DFT results

monoclinic lithium thulium magnesium nitride Li₅Tm₃Mg₂N₆ in C2/m, monoclinic / r2SCAN / E_form: -1.14 eV atom⁻¹